Simulation summary

compound	space group	system	theory	remark	isotropic ⁶⁹Ga hyperfine coupling a [MHz]	axial ⁶⁹Ga hyperfine coupling b (A∥ = a + 2b) [MHz]
wurtzite GaN	P63mc	F on N's site next to a vacancy of Ga, charge +1, spin 1, about Cs symmetry, nucleus: Ga with 4 N at 1.93 to 1.95 Å, 1.93 Å from the atom with the most spin, mean of 2 alike	DFT-HSE06	the ground state is unsure; the isotropic part lacks core polarization	-50.8	0.38